Computed values

When a (11-20)-oriented C2 Mo1 Ta1 surface (P-6m2, hexagonal) (4.4 Å thick) is calculated with PBEsol, the surface energy σ is 3.36 J m⁻². We ran PBE on the (100) surface of RuO2 (P42/mnm) (4.5 Å film) (remark: doubtful: it includes the strain energy of another functional's geometry) and found that its surface energy σ is 1.38 J m⁻². When a (11-20)-oriented Hf1 Mo1 N2 surface (P-6m2, hexagonal) (8.9 Å thick) is calculated with PET-OMat-S (machine-learned potential), the surface energy σ is 1.81 J m⁻². We ran r2SCAN on the (010) face of CdSb (cadmium monoantimonide) (Pbca, orthorhombic) (8.2 Å thick) (remark: doubtful: it includes the strain energy of another functional's geometry) and found that its surface energy σ is 0.41 J m⁻². When the (001) surface of CrB (Cmcm) (5.8 Å film) is calculated with PBE (remark: doubtful), the surface energy σ is 3.94 J m⁻². When a (110)-oriented zinc-blende gallium monoarsenide surface (F-43m, cubic) (22.4 Å thick) is calculated with PBEsol (remark: doubtful: it includes the strain energy of another functional's geometry), the surface energy σ is 0.69 J m⁻². In the lab, it shows a surface energy of 0.86 J/m² (zinc-blende, (110) face). When a (10-10)-oriented Al1 C2 V1 surface (P6_3mc, hexagonal) (11.4 Å thick) is calculated with PBEsol, the surface energy σ is 1.90 J m⁻². We ran SevenNet-l3i5 (machine-learned potential) on a (010)-oriented Ge1 O4 Ru1 surface (Cmmm, orthorhombic) (9.5 Å thick) and found that its surface energy σ is 1.19 J m⁻². We ran MACE-MPA-0 (machine-learned potential) on a (111)-oriented Cu3Au-type MnPt3 surface (9.1 Å thick) and found that its surface energy σ is 1.67 J m⁻². When the (110) surface of zinc-blende CdS (F-43m) (14.6 Å film) is calculated with LDA (remark: doubtful: it includes the strain energy of another functional's geometry), the surface energy σ is 0.51 J m⁻². When a (100)-oriented I1 Sc1 Se2 Sn1 surface (I-4m2, tetragonal) (6.8 Å thick) is calculated with PBE, the surface energy σ is 0.26 J m⁻². We ran CHGNet 0.3.0 (machine-learned potential) on a (111)-oriented Sn3 Y1 surface (Pm-3m, cubic) (5.3 Å thick) and found that its surface energy σ is 0.34 J m⁻². We ran LDA on a (010)-oriented Al2 As1 N1 surface (Cm, monoclinic) (3.6 Å thick) (remark: doubtful: it includes the strain energy of another functional's geometry) and found that its surface energy σ is 0.50 J m⁻². When a (010)-oriented As1 B2 N1 surface (Cm, monoclinic) (4.2 Å thick) is calculated with PBE, the surface energy σ is 0.38 J m⁻². When a (110)-oriented ordered Sc0.5In0.5N surface (P4/mmm, tetragonal) (4.6 Å thick) is calculated with SevenNet-0 (machine-learned potential), the surface energy σ is 0.81 J m⁻². We ran PBEsol on a (010)-oriented ordered Mg0.5Zn0.5O surface (Pmc2_1, orthorhombic) (16.8 Å thick) and found that its surface energy σ is 1.31 J m⁻². We ran rSCAN on the (100) surface of MnP-type WP (Pnma) (14.2 Å film) (remark: doubtful: it includes the strain energy of another functional's geometry) and found that its surface energy σ is 2.37 J m⁻². When a (110)-oriented As1 Ca1 S1 Y1 surface (P4/mmm, tetragonal) (8.5 Å thick) is calculated with revPBE (remark: doubtful: it includes the strain energy of another functional's geometry), the surface energy σ is 0.48 J m⁻². When a (001)-oriented scheelite-type zirconium(IV) silicate surface (10.5 Å thick) is calculated with MACE-MPA-0+D3(BJ) (machine-learned potential), the surface energy σ is 1.20 J m⁻². We ran PET-MAD-S 1.6 (machine-learned potential) on a (10-10)-oriented Mo1 N2 Ti1 surface (P-3m1, trigonal) (7.4 Å thick) and found that its surface energy σ is 2.13 J m⁻². When a (001)-oriented tetragonal scheelite bismuth vanadium tetraoxide surface (11.6 Å thick) is calculated with r2SCAN, the surface energy σ is 0.46 J m⁻². We ran rSCAN on a (110)-oriented zinc-blende cadmium monoxide surface (7.2 Å thick) (remark: doubtful: it includes the strain energy of another functional's geometry) and found that its surface energy σ is 0.90 J m⁻². Experiment gives CdO (Fm-3m) a mean surface energy of 0.5 J/m² (rough surface enthalpy from heat of dissolution of powder, heat of solution calorimetry). We ran PET-OMAD-S+D3(BJ) (machine-learned potential) on a (11-20)-oriented hexagonal indium mononitride surface (9.0 Å thick) and found that its surface energy σ is 1.80 J m⁻². We ran PBE on a (010)-oriented Re1 Ti1 surface (Cmmm, orthorhombic) (13.7 Å thick) and found that its surface energy σ is 2.54 J m⁻². We ran PBE on the (10-10) surface of cinnabar CdTe (P3121) (5.2 Å film) (remark: doubtful: it includes the strain energy of another functional's geometry) and found that its surface energy σ is 0.20 J m⁻². When the (10-10) face of PtSb2 (platinum diantimonide) (P-3m1, trigonal) (6.9 Å thick) is calculated with optB88-vdW (remark: doubtful: it includes the strain energy of another functional's geometry), the surface energy σ is 0.78 J m⁻². When the (110) surface of LiAg2Cd (Fm-3m) (4.6 Å film) is calculated with PBEsol, the surface energy σ is 0.80 J m⁻². We ran PET-MAD-S 1.6 (machine-learned potential) on a (11-20)-oriented Au1 Pd1 Sn2 surface (P-3m1, trigonal) (4.2 Å thick) and found that its surface energy σ is 0.70 J m⁻². When the (11-20) surface of PdAu (R-3m) (8.6 Å film) is calculated with EAM (force field), the surface energy σ is 1.43 J m⁻². When the (100) surface of Ba2CdAs2 (Cmc21) (9.1 Å film) is calculated with r2SCAN (remark: doubtful: it includes the strain energy of another functional's geometry), the surface energy σ is 0.81 J m⁻². When a (010)-oriented ordered Hf0.5Ti0.5Ge surface (Amm2, orthorhombic) (3.8 Å thick) is calculated with LDA, the surface energy σ is 2.00 J m⁻². We ran MEAM (force field) on a (10-10)-oriented L11 PtCu surface (5.5 Å thick) and found that its surface energy σ is 1.75 J m⁻².